Calculated properties

compound  system  functional  remark  result
the reaction Al(CH3CH(CH2)CH3)I* → Al(CH3CH(CH2)CH3)* + I* on Al/Cu-terminated θ-CuAl2(101)  -  RPBE//rev-vdW-DF2  this method puts whole depositions too far uphill  ΔE of reaction with adsorbates at infinite separation -0.24 eV
C2H5* → C2H4* + H* on Al/Cu-terminated η2-CuAl(001) (axes b < c < a)  -  rev-vdW-DF2  not checked against measurements  ΔE of reaction with adsorbates at infinite separation 0.14 eV
CH3OH* dissociation into CH3* and OH* on O-precovered Rh(111) (11.9 O/nm²)  A = 1.01 nm²  r2SCAN+rVV10//rev-vdW-DF2  not checked against measurements; the slab's lower magnetic state isn't used  ΔE of reaction with adsorbates at infinite separation 0.92 eV
decomposition of adsorbed OC(O)CCO to adsorbed CC(O)O and adsorbed CO on the Ir(100) surface  -  optB88-vdW//rev-vdW-DF2  not checked against measurements  ΔE of reaction with adsorbates at infinite separation -0.89 eV
SiH3Cl* → SiH3* + Cl* step on a NiSi(111) slab with Ni/Si termination and 1.9 acac per nm² already adsorbed  1.54 nm² cell, acac: acetylacetonate  optB88-vdW//rev-vdW-DF2  not checked against measurements  ΔE of reaction with adsorbates at infinite separation -1.05 eV
reaction Hf(NH2)CpCl3* → Hf(HCl)Cp(NH)Cl2* on Hf/N-terminated HfN(100)  -  optB88-vdW//rev-vdW-DF2  this method puts whole depositions too far uphill; an adsorbate's ring lies on the surface, and has nearly left its metal  ΔE of reaction with adsorbates at infinite separation 1.72 eV
the reaction CCHCHC* → CHCHC* + C* on Pt(111)  -  RPBE//rev-vdW-DF2  not checked against measurements  ΔE of reaction with adsorbates at infinite separation 0.54 eV
amorphous Ta2O5 with 4.7 OH groups per square nanometer  reaction O-H* + O-AlMe(OiPr)* → (O)2Al(OiPr)* + CH4 (later ligand exchange; following O-H* + AlMe2(OiPr) → O-AlMe(OiPr)* + CH4; the grafted Al is bonded to one O and one OH of the surface), surface supercell of 1.27 nm²  RPBE//r2SCAN+rVV10  not checked against measurements; may be largely strain; one patch of a glass that a learned potential made  E_rxn to fully separated products -0.64 eV; pre-desorption reaction energy (to adsorbed products) -0.60 eV; product desorption energy -0.04 eV
fluorinated monoclinic HfO2(-111), with 18.3 F per nm²  ligand transfer F* + TiCl4 → Cl* + TiFCl3, which hands Cl to a top Hf atom (originally bonded to 5 F and 3 O; already with 1 Cl in place of as many F), 1.31 nm² cell  HSE06-D3(BJ)//r2SCAN+rVV10  not checked against measurements; the ligand ends on another atom; the starting surface has a lower form; the surface is metastable, as it has a lower form  energy of the separated products relative to the most strongly bound state found 1.35 eV
otherwise adsorbate-free AlN(11-20)  reaction C2H5* + H* → C2H6(g) (recombinative desorption) at two bonded surface atoms (Al-C2H5 and N-H), simulation cell of area 1.07 nm²  HSE06-D3(BJ)//r2SCAN+rVV10  not checked against measurements  energy of the separated products relative to the initial state 0.80 eV
splitting of adsorbed CO into adsorbed carbon and oxygen atoms on the molybdenum (110) surface already carrying 6.2 bromine atoms per square nanometer  A = 1.12 nm²  rev-vdW-DF2  not checked against measurements  ΔE of reaction with adsorbates at infinite separation -1.49 eV
H-loss step CHC* → C2* + H* on the ScSi(010) slab (Sc/Si-terminated, bulk cell edges c < a < b)  -  RPBE//rev-vdW-DF2  not checked against measurements  ΔE of reaction with adsorbates at infinite separation -0.10 eV
AlH3Cl* + NiCl* → AlH2Cl* + NiHCl* on NiAl(100) (Al termination)  -  RPBE//rev-vdW-DF2  this method puts whole depositions too far uphill  ΔE of reaction with adsorbates at infinite separation -0.17 eV
amorphous Al2SiO5  reaction Al-O + H2 → Al-H + H-O of one molecule with one Al-O bond, at one 1.7 Å bond picked for a low transition state and for a low product, with the attacked Al bonded to 4 O, and the leaving O to 2 Al at an angle of 126° to the bond  r2SCAN on r2SCAN+rVV10 geometries  the same calculation in r2SCAN+rVV10 missed its lab check on reaction energies; a learned potential made the glass; the search is unsure in glasses with a metal; the attacked bond doesn't fully break  energy of the product minus that of the free molecule plus the empty glass 0.37 eV
amorphous phase of MgAl2O4  reaction Mg-O + HF → Mg-F + H-O of one molecule with one Mg-O bond, for cleavage of one typical Mg–O bond of length 2.09 Å, Mg center bound to 4 O, departing O bound to 2 Al and 2 Mg, angles at O of 84°, 102° and 129° to the bond  rev-vdW-DF2 on r2SCAN+rVV10 geometries  the same calculation in r2SCAN+rVV10 missed its lab check on reaction energies; a learned potential made the glass; other bonds change too; the search is unsure in glasses with a metal; the molecule falls apart with no barrier  energy of the product minus that of the free molecule plus the empty glass -0.69 eV
hydrogen-terminated diamond(100) (2×1), a single H on every dimer atom  etch step (*C)2(*CH)CH + F(g) → (*C)2(*CH)C• + HF(g) (F• taking H), cell area 1.01 nm²  RPBE//r2SCAN+rVV10  not checked against measurements  net reaction energy including product desorption, relative to the separated reactants -1.53 eV
the reaction cyclo[CH2CH2CH2CHCH]* → cyclo[CH2CH2CHCHCH]* + H* on Si-terminated HfSi(210) (axes b < c < a)  -  RPBE//rev-vdW-DF2  not checked against measurements  ΔE of reaction with adsorbates at infinite separation 0.85 eV
Si(100)-(2×1):H with one H per dimer atom  etch step (*Si)2(*SiH)SiH + H2O2(g) → (*Si)(*SiH)SiH(OH) + *Si(OH) (H2O2 breaking the Si-Si back bond; doped with P; P in place of a subsurface Si, two bonds from the site), in-plane cell area of 1.18 nm²  HSE06-D3(BJ)//r2SCAN+rVV10  not checked against measurements; a state is metallic, and so sensitive to the k-mesh; for very heavy doping, and the dopant's effect is uncertain by about 0.1 eV; its electronic state is in doubt  energy of reaction (infinitely separated reactants to product) -3.91 eV
reaction HCl* → Cl* + H* on Ru/Si-terminated CsCl-type RuSi(110) precovered with 6.2 P per nm²  A = 0.97 nm²  RPBE//rev-vdW-DF2  not checked against measurements; the surface itself rearranges  ΔE of reaction with adsorbates at infinite separation -0.26 eV
GaN(0001) with three F for every four top Ga atoms  ligand transfer F* + Si(CH3)4 → CH3* + SiF(CH3)3, which hands CH3 to a top Ga atom (originally bonded to 3 N and 3 F), cell area 1.40 nm²  HSE06-D3(BJ)//r2SCAN+rVV10  not checked against measurements; other bonds change too; the polar slab has an unscreened field  energy of the separated products relative to the most strongly bound state found 1.57 eV
amorphous phase of GeO2  reaction Ge-O + HBr → Ge-Br + H-O of one molecule with one Ge-O bond, at a typical Ge–O–Ge linkage of 127°, breaking bond 1.74 Å, target Ge bonded to 4 O, leaving O to 2 Ge  r2SCAN+rVV10  this method missed its lab check on reaction energies; a learned potential made the glass; the attacked bond doesn't fully break  energy of the product minus that of the free molecule plus the empty glass 0.24 eV
mono-H-terminated Ge(111), one H per top-layer Ge  etch step (*Ge)SiBr3 + Br(g) → *Ge• + SiBr4(g) (Br• breaking the last Si-Ge back bond, from the Si side), cell area 1.25 nm²  RPBE//r2SCAN+rVV10  not checked against measurements; without the halogen atom's spin-orbit coupling  reaction energy from the separated reactants to the separated products, at the best site found -1.69 eV
SiH3SiH2* → SiH3* + SiH2* on O-precovered, Si-terminated Mo3Si(110) (5.9 O/nm²)  A = 1.35 nm²  rev-vdW-DF2  not checked against measurements; the layer rearranges into a higher form than its reference, and a lower one may exist; an adsorbate has partly split  ΔE of reaction with adsorbates at infinite separation -0.27 eV
amorphous SiOCN containing 11 atomic percent hydrogen (modeled as Si40O40N18C10H14)  reaction Si-C + CH3OH → Si-OCH3 + H-C of one molecule with one Si-C bond, mean value for 3 representative bonds  r2SCAN on r2SCAN+rVV10 geometries  the same calculation in r2SCAN+rVV10 missed its lab check on reaction energies; the glass is a bond-switching model  energy of the product minus that of the free molecule plus the empty glass 1.16 eV
amorphous phase of HfSiO4  reaction Si-O + H2S → Si-SH + H-O of one molecule with one Si-O bond, at one 1.63 Å bond of the attacked SiO4 unit, selected for low transition-state energy, the leaving O bridging 1 Si and 1 Hf at an angle of 121°  r2SCAN+rVV10  this method missed its lab check on reaction energies; a learned potential made the glass; other bonds change too; the search is unsure in glasses with a metal  energy of the product minus that of the free molecule plus the empty glass 0.23 eV
amorphous SiO2 with 4.1 OH groups per square nanometer  reaction O-H* + O-Co(iPr-amd)* → (O)2Co* + HiPr-amd (later ligand exchange; following O-H* + Co(iPr-amd)2 → O-Co(iPr-amd)* + HiPr-amd; the grafted Co is bonded to one O of the surface; iPr-amd = N,N'-diisopropylacetamidinato), surface supercell of 1.45 nm²  RPBE//r2SCAN+rVV10  not checked against measurements; its electronic state is in doubt; one patch of a glass that a learned potential made; the initial surface has a lower form; the reference surface isn't in its lowest form  E_rxn to the isolated products, best site sampled -0.69 eV
hydroxylated anatase TiO2(001) surface with a terminal OH density of 4.7 nm⁻²  reaction O-H* + O-Ti(C5Me5)(OMe)2* → (O)2Ti(C5Me5)(OMe)* + MeOH (later ligand exchange; following O-H* + Ti(C5Me5)(OMe)3 → O-Ti(C5Me5)(OMe)2* + MeOH; the grafted Ti is bonded to one O of the surface), surface supercell of 1.28 nm²  HSE06-D3(BJ)//r2SCAN+rVV10  not checked against measurements  E_rxn to fully separated products 0.48 eV; E_rxn to the isolated products, best site sampled 0.33 eV; pre-desorption reaction energy (to adsorbed products) 0.13 eV; product desorption energy 0.35 eV
H abstraction from adsorbed AlH2Cp, giving adsorbed AlHCp and adsorbed H, on Al/Ru-terminated RuAl(110)  -  rev-vdW-DF2  this method puts whole depositions too far uphill; an adsorbate's ring lies on the surface, and has nearly left its metal  ΔE of reaction with adsorbates at infinite separation 0.07 eV
F/Si0.5Ge0.5(100)-(2×1) at a coverage of one F on each dimer atom  etch step (*Si)GeF3 + *Ge-F → *Si + *Ge + GeF4(g) (GeF4 leaving, with a neighbour's F; once the site has reacted with 2 F2), at the Ge that starts bonded to F at 1.70, F at 1.76, F at 1.76, F at 2.27 and Si at 2.37 Å, whose 2.37 Å bond breaks, 1.22 nm² cell  HSE06-D3(BJ)//r2SCAN+rVV10  r2SCAN+rVV10 missed its lab check on desorption; may include the relief of strain in an etched pit; one random arrangement of the alloy  energy change on reaction to the separated products 1.52 eV; desorption energy of the gas-phase product 0.44 eV
hydrogenated amorphous carbon (a-C:H, 36 at.% H, C96H54 cell)  reaction C=C + NH3 → C(NH2)-CH of one molecule with one C=C bond, at one 1.36 Å bond picked for a low transition state, with the attacked C bonded to 3 C, and the double bond's other C to 3 C at angles of 117° and 124° to the bond  PBE0-D3(BJ) on r2SCAN+rVV10 geometries  the same calculation in r2SCAN+rVV10 missed its lab check on reaction energies; the glass is a bond-switching model  energy of the product minus that of the free molecule plus the empty glass -0.39 eV
decomposition of CoCl2* to CoCl* + Cl* over silicon-terminated CoSi2(111) with preadsorbed iodine (6.3 atoms/nm²)  A = 1.12 nm²  RPBE//rev-vdW-DF2  this method puts whole depositions too far uphill; the layer rearranges into a lower form than its reference; the layer has a lower arrangement that the search missed  ΔE of reaction with adsorbates at infinite separation -0.47 eV
the reaction COH* → OH* + C* on Si/Ti-terminated Ti5Si3(0001)  -  RPBE//rev-vdW-DF2  not checked against measurements; the program warned about an electronic state; an adsorbed atom has sunk below the surface  ΔE of reaction with adsorbates at infinite separation -4.21 eV